Simulation summary

* N(0.25 ML)/Rh(111): RPBE (remark: the added element's arrangement is assumed) electron work function 5.4 eV
* gaseous GaCl2(OtBu), name: (tert-butoxo)dichlorogallium: ωB97M-V//ωB97X-D3(BJ) (remark: not checked against measurements) vertical ionization energy 10.34 eV, adiabatic ionization energy 9.48 eV, VEA 0.02 eV, adiabatic electron affinity Eea 1.49 eV, VDE of the anion 3.01 eV
* amorphous In-Ga oxide (In:Ga = 1:5), Ga atom (bonded to 4 O; 3.85 Å from the defect) at an O vacancy (charge 0; the missing O was bonded to 3 Ga; nearest metals Ga at 1.5 Å, Ga at 1.6 Å, Ga at 2.3 Å, In at 3.1 Å and Ga at 3.4 Å): HSE06 on r2SCAN geometries (remark: such values missed their lab check; a learned potential made the glass) ⁷¹Ga quadrupole coupling C_Q (eQV_zz/h) 20.0 MHz
* dissociation of adsorbed CCHCCHC to adsorbed CCHC and CHC on Si-terminated TiSi(210) (lattice constants b < c < a): r2SCAN+rVV10//rev-vdW-DF2 (remark: the same calculation in rev-vdW-DF2 missed its lab check; the barrier may be too low, as DFT didn't follow the whole path) energy barrier for the surface reaction from the adsorbed initial state 1.31 eV
* SiN(CH3)2* + H* → HN(CH3)2* + Si* on the silicon-terminated (112) surface of tetragonal MoSi2: harmonic transition-state theory on optB88-vdW//rev-vdW-DF2 (remark: the same calculation in rev-vdW-DF2 missed its lab check on barriers; the saddle is only one stage's, and another may be higher; DFT didn't follow the whole path) log10 of the forward rate coefficient in s⁻¹ per surface site at 200 °C, for unit coverages of the reactants 0.9, log10 of the forward rate coefficient in s⁻¹ per surface site at 300 °C, for unit coverages of the reactants 3.1, log10 of the forward rate coefficient in s⁻¹ per surface site at 400 °C, for unit coverages of the reactants 4.6, log10 of the reverse rate constant in s⁻¹ at 300 °C, per site at unit coverages 3.7
* layer of adsorbed SiH3 on silicon-terminated NiSi2 (111), supercell area of 1.15 nm²: optB88-vdW//rev-vdW-DF2 (remark: not checked against measurements) average formation energy per adsorbate at a coverage of 0.9 nm⁻², relative to gas-phase SiH4 and H2 -0.67 eV, average formation energy per adsorbate at a coverage of 2.6 nm⁻², relative to gas-phase SiH4 and H2 -0.62 eV, average formation energy per adsorbate at a coverage of 4.3 nm⁻², relative to gas-phase SiH4 and H2 -0.61 eV, average formation energy per adsorbate at a coverage of 5.2 nm⁻², relative to gas-phase SiH4 and H2 -0.55 eV, average formation energy per adsorbate at a coverage of 6.1 nm⁻², relative to gas-phase SiH4 and H2 -0.50 eV, average formation energy per adsorbate at a coverage of 6.9 nm⁻², relative to gas-phase SiH4 and H2 -0.39 eV
* Si(100)-(2×1) with coadsorbed OH and H (one pair per dimer, all OH along one edge of the dimer row), band of the Si-O stretch of OH bonded to Si (2 modes per cell) at the reacting site before the step O-H* + HfCl4 → O-HfCl3* + HCl, 1.2 nm² surface cell: PBEsol mean bond length ⟨r⟩ of the stretching bonds 1.677 Å
* one In atom filling a monovacancy 3.9 Å beneath the Pd(100) surface: RPBE on rescaled rev-vdW-DF2 geometries (remark: the same calculation in rev-vdW-DF2 missed its lab check on pure metals) substitution energy of In for Pd (In referenced to gas-phase InH3 minus 3/2 H2, Pd to solid Pd) -3.58 eV
* an O vacancy near the interface of HfO2 on GaN(0001), 2.5 Å into the amorphous HfO2 from interface 1, the Ga face, (0001), of GaN against HfO2, at a site bonded to 3 Hf: TASK (remark: one site in one model; shallow levels aren't counted; the defect moves or rebonds away from this site; a lower structure may be missing) thermodynamically stable charge state for EF at the GaN valence band maximum 2 e, stable defect charge state at EF = EC of GaN 0.00 e
* α-cristobalite SiO2(101) with 4.9 single silanols per nm², Cl atom (in Cl3H2HfO3Si; bonded to Si; one of 3 alike) of the adsorbed product of the step Hf-O-H* + SiCl4 → Hf-O-SiCl3* + HCl (earlier: HfCl4 binds at O-H and loses Cl as HCl, then H2O replaces the grafted group's Cl with OH, releasing HCl (three times)), coverage 0.61 per nm²: HSE06 ΔSCF on r2SCAN+rVV10 geometries (remark: not checked against measurements; the product may have lower forms) Cl 2p3/2 binding energy shift relative to Cl bonded to Si in gas-phase SiCl4 -1.05 eV
* amorphous MoO3 with 4.1 OH per nm² (a model of molybdenum's native oxide), reaction Ru(dmpd)2 → Ru(dmpd)* + dmpd* (Ru(dmpd)2 = bis(2,4-dimethylpentadienyl)ruthenium), 1.46 nm² cell: optB88-vdW//r2SCAN+rVV10 (remark: not checked against measurements; one patch of a glass that a learned potential made) ΔE, separated reactants → adsorbed products, annealed surface -0.33 eV
* additional Na atom in BPSG containing three B and two P atoms for every 14 Si atoms, εF = Eg/2, referenced to the VBM: PBEsol on r2SCAN geometries (remark: not checked against measurements; the glass is a bond-switching model) q of the most stable charge state 1 e
* the aqueous cleavage of the Si-N bond of Si(NH2)2F-NHSiH3 (a cluster model of silicon nitride) by water, 4 further explicit waters, in pure water, associative path: ωB97M-V/SMD//B3LYP-D4 (remark: this method missed its lab check; in ωB97M-V/SMD it lies below a neighboring minimum, so is no barrier from that side) Gibbs energy ΔG of transition state 2 (transfer of hydrogen) relative to the infinitely separated reactants at 25 °C 56.3 kJ mol⁻¹, ΔG(TS3, 2 H transfers) vs. separated reactants at 25 °C 53.2 kJ mol⁻¹, G_rel (TS5, H transfer, 25 °C, zero at separated reactants) 24.6 kJ mol⁻¹
* beta-silicon nitride (space group P6_3/m, hexagonal), point defect Bi_Si: DD-RSH-CAM (remark: a charge may not be stable; the carriers may be the host's own; a further charge may be stable; this method missed its lab check) lowest value of q among the stable charge states -5 e
* pristine NiAl(110), intact adsorbed CoCp(CO)2, adsorbed at an areal density of 1.08/nm²: r2SCAN on r2SCAN+rVV10 geometries Φ (with adsorbate) 4.21 eV
* bare Ru(0001) versus methylated amorphous SiO2 (SiOCH model) with 2.8 Si-CH3 per nm² and 1.4 OH per nm², initial uptake of tricarbonyl(trimethylenemethane)ruthenium after the inhibitor 3-hexyne (100 Pa; a full layer wherever it stays), precursor gas at 10 Pa: transition-state theory on r2SCAN+rVV10 (no better than guessing on published processes) (remark: this method missed its lab check on sticking probabilities; first steps on ideal surfaces, not a film's selectivity; one patch of a glass that a learned potential made; the slab may have a lower form; this approach missed its lab check on selectivity; uptake on Ru(0001) is rough; uptake on SiOCH may be too low) orders of magnitude by which uptake on Ru(0001) is faster than on SiOCH at 150 °C -11.0